Ba2(O2)F2 (C2/m), gap: HSE06, wavelength: 589, thickness: 500; r2SCAN with independent particles and HSE06's gap, where absorption reaches 1 per μm; photon energy at which absorption reaches 1 per μm 5.28 eV